Simulation summary

Crystal; Space group; Method; Result
CeNi3; P63/mmc, #194; DFT-r2SCAN; "mean Bader basin volume V_Bader of Ce 18.1 Å3; mean Bader basin volume V_Bader of Ni 12.8 Å3"
RbAg3ZrSe4; P-43m, #215; r²SCAN+rVV10; electron effective mass 0.31 m₀
YSc2Ni; Cmcm, #63; DFT-r2SCAN; volume per atom 23 Å³ per atom
Rb8Ga5H15; Fd-3; r²SCAN + spin-orbit coupling; "VB spin splitting 0.00 meV; spin-splitting parameter α of the valence band 0.00 eV Å; spin-splitting energy ΔE (CB) 0.00 meV; spin-splitting coefficient α for conduction electrons 0.00 eV Å"